Simulation summary

* AlN:Ca,Hf (12.5 and 12.5 cat%, respectively), layered hexagonal structure with the layers fixed flat, stress-free, one quasi-random Al36Ca6Hf6N48 cell: r2SCAN+rVV10 ECN(Al) 4.3, mean bond length of aluminum atoms 1.963 angstrom, ECN(Hf) 4.7, mean bond length of hafnium atoms 2.094 angstrom, ECN(Ca) 4.9, mean bond length of calcium atoms 2.251 angstrom
* an isolated pair of neutral Tl and Bi atoms, lowest electronic state found, positive if the Bi end is positive: scalar-relativistic r2SCAN μ at 0.45 Å separation 0.53 D, μ at 0.5 Å separation 1.14 D, μ at 0.6 Å separation 0.93 D, μ at 0.7 Å separation 0.86 D, μ at 0.8 Å separation 0.25 D, μ at 0.9 Å separation -2.01 D
* Cu<sub>2</sub>O(100) with 5.6×10¹⁴ cm⁻² bridging OH (copper native oxide model), butylphosphonic acid adsorbed, 1.43 nm² cell, gas at 10 Pa: transition-state theory on HSE06-D3(BJ)//r2SCAN+rVV10 (remark: not checked against measurements) common logarithm of the fraction of sites occupied by the intact molecule at equilibrium at 250 °C, disregarding reactions -0.8
* gas-phase reaction WO2I2 + NH3 → WO2I(NH2) + HI: ωB97M-V//PBE0-D3(BJ) (remark: not checked against measurements) heat of reaction at 298 K (ΔH, negative if exothermic) 23.2 kJ/mol, Gibbs free energy of reaction at 298 K and 1 bar 23 kJ/mol, Gibbs free energy of reaction at 500 K and 1 bar 21 kJ/mol, Gibbs free energy of reaction at 700 K and 1 bar 18 kJ/mol